rubidium cadmium trifluoride (Pm-3m) was studied in r2SCAN meta-GGA, where its electron effective mass m* equals 0.44 m0.
PbGeSTe (R3m) was studied in r2SCAN meta-GGA, where its electron effective mass m* equals 0.21 m0.
Within DFT (PBE), ordered Hf0.5Zr0.5O2 (P21/m) (+1.12% shear strain between [001] and [010]) is found to have an electron effective mass m* of 0.91 m0.
In5AlP6 (Cm) (-1% uniaxial strain along [001]) was studied in PBE+D3, where its electron effective mass m* equals 0.08 m0.
Within r2SCAN+rVV10, Al5InGa2Sb2As6 (Pm) (remark: doubtful) is found to have an electron effective mass m* of 0.11 m0.
ordered GaSe0.625S0.375 (P3m1) was studied in DFT-LDA, where its electron effective mass m* equals 0.12 m0.
Within DFT (PBEsol), aluminum trifluoride (Pm-3m) (-1% biaxial strain in the (001) plane) is found to have an electron effective mass m* of 0.56 m0.
CaSrHf2O6 (P4/mmm) was studied in revPBE, where its electron effective mass m* equals 0.50 m0.
ordered ZnS0.5Se0.5 (P3m1) (-1.2% biaxial strain in the (0001) plane) was studied in r2SCAN meta-GGA, where its electron effective mass m* equals 0.17 m0.
In2GaAl3N6 (P31m) was studied in DFT (PBEsol), where its electron effective mass m* equals 0.17 m0.
ordered Ge0.125Si0.875C (R3m) was studied in GFN1-xTB (tight binding), where its electron effective mass m* equals 0.65 m0.
Within r2SCAN meta-GGA, Pb2HfTiO6 (P4mm) (remark: doubtful) is found to have an electron effective mass m* of 1.01 m0.